α-cristobalite SiO2(101) with 4.9 single silanols per nm², band of the Hf-O stretch of O bonded to C and Hf (mixed with the rock of CH3 bonded to C; skeletal bend at CH bonded to two C and O; 2 modes per cell) at the reacting site after the step O-H* + Hf(OiPr)4 → O-Hf(OiPr)3* + iPrOH, 1.6 nm² cell; r²SCAN+rVV10 (remark: not checked against measurements; the product may have lower forms); infrared intensity (per cell, field normal to the surface) 0.8 km/mol
diamond (Fd-3m structure) in which aluminum substitutes for 3.12% of the carbon atoms (5.5×10²¹ impurities per cubic centimeter), regularly spaced neutral dopants, constrained to the pristine r2SCAN cell; r2SCAN (remark: not checked against measurements); calculated change in the band gap from the dopants' lattice strain alone -0.130 eV
a bilayer of GaSe-type Ga2SSe (S-Ga-Ga-Se from the bottom) on ZrS2 in AbC AccA stacking, sites lettered from the bottom, anions in capitals, strained to a common lattice; rev-vdW-DF2 with spin-orbit coupling (remark: not checked against measurements); valence band maximum relative to the vacuum above (at 0.14 of the way from Γ to K) -5.952 eV; share of the valence band maximum on layer 1 from the bottom 14 %; share of the valence band maximum on layer 2 from the bottom 86 %; conduction band minimum relative to the vacuum above (at M) -5.192 eV; share of the conduction band minimum on layer 1 from the bottom 99 %; share of the conduction band minimum on layer 2 from the bottom 1 %
elementary step AlH<sub>3</sub>Cl* → AlH<sub>2</sub>Cl* + H* on the Al/Cu-terminated θ-CuAl<sub>2</sub>(101) surface; r²SCAN+rVV10//rev-vdW-DF2 (remark: the same calculation in rev-vdW-DF2 missed its lab check); activation barrier from the adsorbed reactant 0.24 eV
gaseous SiF4(py), name: tetrafluoro(pyridine)silicon; G0W0@ωB97X-D3(BJ)//ωB97X-D3(BJ); binding energy of occupied level 1 (counted from the highest, with levels of like energy grouped) 10.7 eV; binding energy of occupied level 2 (counted from the highest, with levels of like energy grouped) 11.6 eV; binding energy of occupied level 3 (counted from the highest, with levels of like energy grouped) 12.2 eV; binding energy of occupied level 4 (counted from the highest, with levels of like energy grouped) 14.0 eV; binding energy of occupied level 5 (counted from the highest, with levels of like energy grouped) 14.2 eV; binding energy of occupied level 6 (counted from the highest, with levels of like energy grouped) 14.6 eV
monoclinic HfO2 in P21/c, Y on Hf's site next to a vacancy of O, in its lowest form at each charge; HSE06 (remark: not checked against measurements); change in formation energy at a hydrostatic volume change of -1.5% (charge +1, Fermi level at the valence band top) 90 meV; change in formation energy at a hydrostatic volume change of +1.5% (charge +1, Fermi level at the valence band top) -103 meV; change in formation energy at -2% biaxial strain in the (001) plane (charge +1, Fermi level at the valence band top) 52 meV; change in formation energy at +2% biaxial strain in the (001) plane (charge +1, Fermi level at the valence band top) -163 meV; change in formation energy at -1% strain under uniaxial stress along [100] (charge +1, Fermi level at the valence band top) 1 meV; change in formation energy at +1% strain under uniaxial stress along [100] (charge +1, Fermi level at the valence band top) -8 meV
CdMg<sub>3</sub>Te<sub>4</sub> in P-43m, P substitutional on Cd, ordered alloy, under the most favorable growth conditions for the defect, Δμ_P = -0.01 eV and Δμ_Cd = -0.94 eV relative to the elemental phases; r²SCAN+rVV10 with HSE06 band edges (remark: not checked against measurements); formation energy with Fermi level at valence band top (charge +2) 0.62 eV; formation energy with Fermi level at valence band top (charge +1) 0.81 eV; formation energy with Fermi level at valence band top (charge 0) 2.33 eV; formation energy with Fermi level at valence band top (charge -1) 3.89 eV; formation energy with Fermi level at valence band top (charge -2) 6.01 eV; formation energy with Fermi level at valence band top (charge -3) 8.63 eV
unsupported (111) nanosheet comprising 6 cationic layers of m-HfO<sub>2</sub> (P21/c), 2 Hf of the second cation layer replaced by La, with 1 O vacancy, per 49 Å² cell, no adsorbates; r²SCAN+rVV10 (remark: this method missed its lab check); segregation energy from the film's middle (negative if favorable) -0.734 eV per La
reaction CH4* → CH3* + H* on Ru/Si-terminated CsCl-type RuSi(110) precovered with 8.2 CH3 per nm², cell cross-section 0.97 nm^2; harmonic transition-state theory on r²SCAN+rVV10//rev-vdW-DF2 (remark: the same calculation in rev-vdW-DF2 missed its lab check on clean surfaces' barriers; the barrier may be too high, as the path starts above the reactants' lowest state; the surface itself rearranges; the layer rearranges into a higher form than its reference, and a lower one may exist); log10 of the reaction probability per collision from the gas (300 °C, if the layer doesn't block it) -17.7
bare In<sub>0.5</sub>Ga<sub>0.5</sub>As (110) substrate, surface In atom (bonded to 2 As, and to F and Cl of the adsorbate; 0.7 Å below the adsorbate-free surface's top heavy atom) beside reacted ClF3 (split into Cl (on As and In), F (on Ga), F (on In) and F (on Ga and In)), coverage = 0.69/nm2; r²SCAN on r²SCAN+rVV10 geometries (remark: the alloy is an ordered stand-in; other products may be lower); Bader charge of In (ground state) 1.09 e; Bader charge of In (with the core hole, counting its charge) 1.26 e
ZrSiO4 in I41/amd, Al on Si's site next to Y on Zr's site, charge -1, spin 1/2, about Cs symmetry; HSE06; net spin on all the Al atoms 0.00 electrons; net spin on all the O atoms 1.02 electrons; net spin on all the Si atoms 0.00 electrons; net spin on all the Y atoms 0.00 electrons; net spin on all the Zr atoms -0.01 electrons
O vacancy defect near the interface of an amorphous SiO<sub>2</sub> film with a β-Ga<sub>2</sub>O<sub>3</sub>(010) substrate, interface 1, depth 5.8 Å into a-SiO<sub>2</sub>, 2 silicon neighbors; r2SCAN (remark: one site in one model; a metastable level in HSE06; includes a wider rearrangement of the stack; not converged with the cell's size; the same calculation in HSE06 missed its lab check); transition level above valence band of β-Ga2O3 (+2/+1) 2.30 eV